At the r2SCAN+U level, knebelite (MnFeSiO$_4$) (temperature: 600 K) shows an a-axis lattice thermal conductivity of a single 100 nm grain of 1.3 W/(m·K), a phonon thermal conductivity in the b direction inside one 100 nm grain of 2.5 W/(m·K) and a single-grain lattice thermal conductivity κ$_l$ (c axis, 100 nm grain) of 2.3 W/(m·K).
At the r²SCAN level, KNa$_2$BN$_2$ in #139 (temperature: 300 K) shows an a-axis lattice thermal conductivity of a single 100 nm grain of 3.0 W/(m·K), a phonon thermal conductivity in the b direction inside one 100 nm grain of 3.0 W/(m·K) and a single-grain lattice thermal conductivity κ$_l$ (c axis, 100 nm grain) of 2.1 W/(m·K).
According to r2SCAN+U, Cr(SO4)F in C2/c (at 300 K) has an a-axis lattice thermal conductivity of a single 100 nm grain of 5.8 W/(m·K), a phonon thermal conductivity in the b direction inside one 100 nm grain of 2.1 W/(m·K) and a single-grain lattice thermal conductivity κ$_l$ (c axis, 100 nm grain) of 5.2 W/(m·K).
At the r²SCAN level, Li$_5$ReN$_4$ in #59 (temperature: 300 K) shows an a-axis lattice thermal conductivity of a single 100 nm grain of 5.2 W/(m·K), a phonon thermal conductivity in the b direction inside one 100 nm grain of 5.3 W/(m·K) and a single-grain lattice thermal conductivity κ$_l$ (c axis, 100 nm grain) of 4.6 W/(m·K).
At the r2SCAN+rVV10 level, Cu$_2$MnSnTe$_2$Se$_2$ in #5 (temperature: 300 K) shows an a-axis lattice thermal conductivity of a single 100 nm grain of 2.2 W/(m·K), a phonon thermal conductivity in the b direction inside one 100 nm grain of 2.5 W/(m·K) and a single-grain lattice thermal conductivity κ$_l$ (c axis, 100 nm grain) of 2.5 W/(m·K).
According to r2SCAN+rVV10, WMoTe$_2$S$_2$ in #187 (temperature: 300 K) has an a-axis lattice thermal conductivity of a single 100 nm grain of 22 W/(m·K), a phonon thermal conductivity in the b direction inside one 100 nm grain of 22 W/(m·K) and a single-grain lattice thermal conductivity κ$_l$ (c axis, 100 nm grain) of 0.37 W/(m·K).
At the r²SCAN level, Sr$_2$ZnPN in #11 (temperature: 300 K) shows an a-axis lattice thermal conductivity of a single 100 nm grain of 2.4 W/(m·K), a phonon thermal conductivity in the b direction inside one 100 nm grain of 4.3 W/(m·K) and a single-grain lattice thermal conductivity κ$_l$ (c axis, 100 nm grain) of 2.1 W/(m·K).
At the r²SCAN level, double perovskite Sr$_2$CaIrO$_6$ (temperature: 600 K) shows an a-axis lattice thermal conductivity of a single 100 nm grain of 1.4 W/(m·K), a phonon thermal conductivity in the b direction inside one 100 nm grain of 1.3 W/(m·K) and a single-grain lattice thermal conductivity κ$_l$ (c axis, 100 nm grain) of 1.5 W/(m·K).
At the r²SCAN level, BiAlO$_3$ in #54 (temperature: 300 K) shows an a-axis lattice thermal conductivity of a single 100 nm grain of 4.6 W/(m·K), a phonon thermal conductivity in the b direction inside one 100 nm grain of 3.4 W/(m·K) and a single-grain lattice thermal conductivity κ$_l$ (c axis, 100 nm grain) of 1.9 W/(m·K).
At the r2SCAN+U level, Bi$_2$NiMnO$_6$ in #15 (temperature: 300 K) shows an a-axis lattice thermal conductivity of a single 100 nm grain of 1.9 W/(m·K), a phonon thermal conductivity in the b direction inside one 100 nm grain of 2.0 W/(m·K) and a single-grain lattice thermal conductivity κ$_l$ (c axis, 100 nm grain) of 1.9 W/(m·K).
According to r²SCAN, Zn$_5$TeSe$_4$ in #119 (temperature: 300 K) has an a-axis lattice thermal conductivity of a single 100 nm grain of 6.4 W/(m·K), a phonon thermal conductivity in the b direction inside one 100 nm grain of 6.4 W/(m·K) and a single-grain lattice thermal conductivity κ$_l$ (c axis, 100 nm grain) of 3.6 W/(m·K).
According to r2SCAN+rVV10, CdS in #186 (temperature: 300 K) has an a-axis lattice thermal conductivity of a single 100 nm grain of 4.8 W/(m·K), a phonon thermal conductivity in the b direction inside one 100 nm grain of 4.8 W/(m·K) and a single-grain lattice thermal conductivity κ$_l$ (c axis, 100 nm grain) of 3.6 W/(m·K).
At the r2SCAN+rVV10 level, Na$_2$SrMgBi$_2$ in #26 (temperature: 300 K) shows an a-axis lattice thermal conductivity of a single 100 nm grain of 0.82 W/(m·K), a phonon thermal conductivity in the b direction inside one 100 nm grain of 0.43 W/(m·K) and a single-grain lattice thermal conductivity κ$_l$ (c axis, 100 nm grain) of 0.68 W/(m·K).
According to r²SCAN, BaCaO2 in Pnma, orthorhombic (T/K = 600) has an a-axis lattice thermal conductivity of a single 100 nm grain of 1.5 W/(m·K), a phonon thermal conductivity in the b direction inside one 100 nm grain of 2.2 W/(m·K) and a single-grain lattice thermal conductivity κ$_l$ (c axis, 100 nm grain) of 1.5 W/(m·K).
At the r²SCAN level, Y$_2$SiO$_4$(CO$_3$) in #2 (temperature: 600 K) shows an a-axis lattice thermal conductivity of a single 100 nm grain of 2.4 W/(m·K), a phonon thermal conductivity in the b direction inside one 100 nm grain of 2.1 W/(m·K) and a single-grain lattice thermal conductivity κ$_l$ (c axis, 100 nm grain) of 1.9 W/(m·K).
At the r2SCAN+rVV10 level, NbSe$_2$Br$_2$ in #12 (temperature: 300 K) shows an a-axis lattice thermal conductivity of a single 100 nm grain of 2.6 W/(m·K), a phonon thermal conductivity in the b direction inside one 100 nm grain of 3.8 W/(m·K) and a single-grain lattice thermal conductivity κ$_l$ (c axis, 100 nm grain) of 0.75 W/(m·K).
At the r2SCAN+rVV10 level, CsAuTe in #51 (temperature: 300 K) shows an a-axis lattice thermal conductivity of a single 100 nm grain of 0.58 W/(m·K), a phonon thermal conductivity in the b direction inside one 100 nm grain of 0.26 W/(m·K) and a single-grain lattice thermal conductivity κ$_l$ (c axis, 100 nm grain) of 0.31 W/(m·K).
At the r2SCAN+rVV10 level, SrCa$_2$Te$_3$ in #71 (temperature: 600 K) shows an a-axis lattice thermal conductivity of a single 100 nm grain of 2.2 W/(m·K), a phonon thermal conductivity in the b direction inside one 100 nm grain of 2.6 W/(m·K) and a single-grain lattice thermal conductivity κ$_l$ (c axis, 100 nm grain) of 2.0 W/(m·K).
According to r2SCAN+U, MnInCr2O6 in P1 (at 600 K) has an a-axis lattice thermal conductivity of a single 100 nm grain of 3.6 W/(m·K), a phonon thermal conductivity in the b direction inside one 100 nm grain of 3.5 W/(m·K) and a single-grain lattice thermal conductivity κ$_l$ (c axis, 100 nm grain) of 3.6 W/(m·K).
According to r2SCAN+rVV10, BaGdCuTe3 in Cmcm (at 600 K) has an a-axis lattice thermal conductivity of a single 100 nm grain of 1.0 W/(m·K), a phonon thermal conductivity in the b direction inside one 100 nm grain of 0.42 W/(m·K) and a single-grain lattice thermal conductivity κ$_l$ (c axis, 100 nm grain) of 0.63 W/(m·K).
At the r²SCAN level, YWN$_3$ in #15 (temperature: 600 K) shows an a-axis lattice thermal conductivity of a single 100 nm grain of 2.5 W/(m·K), a phonon thermal conductivity in the b direction inside one 100 nm grain of 2.1 W/(m·K) and a single-grain lattice thermal conductivity κ$_l$ (c axis, 100 nm grain) of 4.1 W/(m·K).
According to r2SCAN+U, CuCo$_3$(PO$_4$)$_4$ in #6 (temperature: 300 K) has an a-axis lattice thermal conductivity of a single 100 nm grain of 2.0 W/(m·K), a phonon thermal conductivity in the b direction inside one 100 nm grain of 4.0 W/(m·K) and a single-grain lattice thermal conductivity κ$_l$ (c axis, 100 nm grain) of 2.3 W/(m·K).
At the r²SCAN level, Zn$_2$SiS$_4$ in #121 (temperature: 600 K) shows an a-axis lattice thermal conductivity of a single 100 nm grain of 2.8 W/(m·K), a phonon thermal conductivity in the b direction inside one 100 nm grain of 2.8 W/(m·K) and a single-grain lattice thermal conductivity κ$_l$ (c axis, 100 nm grain) of 4.0 W/(m·K).
According to r²SCAN, SrMg$_2$Ga$_2$N$_4$ in #8 (temperature: 300 K) has an a-axis lattice thermal conductivity of a single 100 nm grain of 3.9 W/(m·K), a phonon thermal conductivity in the b direction inside one 100 nm grain of 9.1 W/(m·K) and a single-grain lattice thermal conductivity κ$_l$ (c axis, 100 nm grain) of 3.7 W/(m·K).